DFT results

Compound	Case	Theory	Remark	Common logarithm of the net per-site reaction rate in s⁻¹ at 150 °C, competition from other reactions ignored	Common logarithm of the net per-site reaction rate in s⁻¹ at 250 °C, competition from other reactions ignored	Common logarithm of the net per-site reaction rate in s⁻¹ at 350 °C, competition from other reactions ignored
amorphous SiO2 with 4.1 OH per 100 Å² of surface	reaction O-H* + Ru(EtCp)2 → O-Ru(EtCp)* + EtCpH (Ru(EtCp)2 = bis(ethylcyclopentadienyl)ruthenium) at a full inhibitor layer of trimethoxy(phenyl)silane (bound by SiPh(OMe)3 + H* → SiC8H11O2* + CH4O; 2.1 per nm²), less one molecule per cell,, in-plane cell area 1.45 nm², pressure of the gas 10 Pa	transition-state theory on ωB97M-V//r²SCAN+rVV10	not checked against measurements; one patch of a glass that a learned potential made; the product can fall back, so it assumes a further step that takes 1 s; the reference layer relaxed to a lower form; the slab has a lower form; with estimated vibrations	-19.6	-18.0	-15.0